Ga<sub>2</sub>CuCa<sub>3</sub> in Pnma
functional: r2SCAN
per-atom electron population of the occupied Cu(3d) states: 9.8
occupied Cu 3d band center relative to the Fermi level: -3.13 eV
per-atom electron population of the occupied Ga(4s) states: 1.6
occupied Ga 4s band center relative to the Fermi level: -5.93 eV
per-atom electron population of the occupied Ga(4p) states: 3.2
occupied Ga 4p band center relative to the Fermi level: -1.39 eV

6H-Ru<sub>2</sub>CdBa<sub>3</sub>O<sub>9</sub>
functional: r2SCAN
heat of formation: -2.1 eV atom⁻¹

Zn<sub>2</sub>Au<sub>2</sub>Ba in I4/mmm
functional: r2SCAN
EFG V<sub>zz</sub> (Ba): 2.60 ×10²¹ V/m²
EFG asymmetry parameter η at the Ba site: 0.00
magnitude of C<sub>Q</sub>(Ba): 14.8 MHz
highest-frequency Ba NQR line: 7.41 MHz
EFG V<sub>zz</sub> (Zn): 0.40 ×10²¹ V/m²
EFG asymmetry parameter η at the Zn site: 0.00

GaRb<sub>3</sub>Sb<sub>2</sub> in Ibam
functional: r2SCAN+rVV10
atomic volume: 40 Å3/atom

CaScIn4O8 in R3m
functional: r2SCAN
hyperbolic bandwidth: 0.00 eV
mean ε2 over 800–2500 nm (interband only, no Drude term): 1.5

TiCu<sub>6</sub>GeSe<sub>8</sub> in F-43m
functional: r2SCAN
modulus of rigidity (G): 15.8 GPa
Young's modulus (Y): 44.1 GPa
Poisson's coefficient ν: 0.40
ρ: 5.53 g/cm³
bulk modulus B: 71.6 GPa
universal anisotropy index A^U: 1.4

SnNpInCl<sub>6</sub> in P-31c
functional: r2SCAN+U
distance to the convex hull: 91 meV/atom
ρ: 3.68 g/cm³

Sm<sub>4</sub>PmN<sub>5</sub> in I4
functional: HSE06
remark: 4f levels left out
computed band gap: 0.7 eV

ScI<sub>3</sub>O<sub>9</sub> in R-3
functional: r2SCAN+rVV10
in-plane (ab) electron effective mass: 3.7 m_e
electron m* (∥ c): 0.79 m_e

MgLaCsI<sub>6</sub> in P312
functional: r2SCAN with spin–orbit coupling
spin-splitting energy ΔE (VB): 10 meV
VB spin-splitting coefficient α: 0.08 eV Å
conduction-band spin splitting: 1 meV

Eu<sub>2</sub>SeBr<sub>2</sub> in P-3m1
functional: r2SCAN+rVV10
EFG V<sub>zz</sub> (Eu): 2.32 ×10²¹ V/m²
EFG asymmetry parameter η at the Eu site: 0.00
magnitude of C<sub>Q</sub>(Eu): 50.7 MHz
highest-frequency Eu NQR line: 15.2 MHz
EFG V<sub>zz</sub> (Se): -1.31 ×10²¹ V/m²
EFG asymmetry parameter η at the Se site: 0.00

Cs<sub>2</sub>LiMnC<sub>6</sub>N<sub>6</sub> in Fm-3m
functional: r2SCAN with spin–orbit coupling
orbital magnetic moment of manganese with spins along c: -0.001 μB
Mn orbital moment for magnetization along the a axis: 0.017 μB